Simulation summary

compound; space group; functional; result; experiment
Al3PAsSb; P3m1, no. 156; PET-OMat-S (machine-learned potential); "isotropic shear modulus μ (Hill approximation) 34.41 GPa; VRH Young's modulus 87.13 GPa; c11 110.4 GPa; c12 36.68 GPa; c13 34.70 GPa; c33 126.5 GPa"; -
InGa2As3; P63mc, no. 186; SevenNet-l3i5 (machine-learned potential); "isotropic shear modulus μ (Hill approximation) 26.20 GPa; VRH Young's modulus 67.27 GPa; c11 87.56 GPa; c12 34.02 GPa; c13 31.92 GPa; c33 96.24 GPa"; -
Ba2HfPbO6; P4/mmm, no. 123; SevenNet-l3i5 (machine-learned potential); "isotropic shear modulus μ (Hill approximation) 77.14 GPa; VRH Young's modulus 192.3 GPa; c11 247.3 GPa; c12 70.57 GPa; c13 66.44 GPa; c33 237.3 GPa"; -
Cs2GeBrI5; I4mm; PET-OMAD-S (machine-learned potential); "isotropic shear modulus μ (Hill approximation) 4.38 GPa; VRH Young's modulus 11.57 GPa; c11 18.92 GPa; c12 6.44 GPa; c13 8.56 GPa; c33 13.24 GPa"; -
ordered Sc0.5In0.5N; P-1, no. 2; PET-MAD-S 1.6 (machine-learned potential); "isotropic shear modulus μ (Hill approximation) 118.7 GPa; VRH Young's modulus 295.6 GPa; ω_max(Γ) of the simulation cell 613.8 cm^-1; total-energy difference E − E(ordered C2/m) -1.133 meV per atom"; -
zincblende GaP; F-43m, no. 216; DFT (PBE); "isotropic shear modulus μ (Hill approximation) 51.20 GPa; VRH Young's modulus 125.6 GPa; c11 125.0 GPa; c12 52.35 GPa; c44 64.43 GPa"; shear modulus 58 GPa (zincblende, isotropic polycrystal average), Young's modulus 142 GPa, C11 143.9 GPa (zinc blende), C12 62.1 GPa (298 K), C44 70.47 GPa (single crystal, 300 K)
GaAl4As4Bi; R3m; MACE-MPA-0 (machine-learned potential); "isotropic shear modulus μ (Hill approximation) 27.39 GPa; VRH Young's modulus 72.56 GPa; c11 112.0 GPa; c12 51.25 GPa; c13 44.02 GPa; c33 117.7 GPa"; -
ZnTlGaO4; R3m; SevenNet-l3i5+D3(BJ) (machine-learned potential); "isotropic shear modulus μ (Hill approximation) 42.35 GPa; VRH Young's modulus 116.0 GPa; c11 198.8 GPa; c12 120.5 GPa; c13 117.7 GPa; c33 219.8 GPa"; -
PdAuSn8; C222; PET-MAD-S 1.6 (machine-learned potential); "isotropic shear modulus μ (Hill approximation) 18.96 GPa; VRH Young's modulus 50.92 GPa"; -
CdZn5S3Se3; Cm, no. 8; PET-OMat-S (machine-learned potential); "isotropic shear modulus μ (Hill approximation) 25.89 GPa; VRH Young's modulus 67.67 GPa; Poisson's ratio from the Hill-averaged bulk and shear moduli 0.307; speed of sound (longitudinal, polycrystalline) 4.455 km/s; transverse acoustic velocity v_T in polycrystalline form 2.352 km/s; θ_D from elastic constants 275.9 K"; -
Sr2CaMoO6; Fm-3m, no. 225; DFT (PBE); "isotropic shear modulus μ (Hill approximation) 31.73 GPa; VRH Young's modulus 87.22 GPa; c11 236.2 GPa; c12 55.17 GPa; c44 12.84 GPa"; -
InGa2AlS6; R3, no. 146; MACE-MPA-0 (machine-learned potential); "isotropic shear modulus μ (Hill approximation) 22.40 GPa; VRH Young's modulus 61.63 GPa; c11 131.5 GPa; c12 77.53 GPa; c13 47.41 GPa; c33 135.7 GPa"; -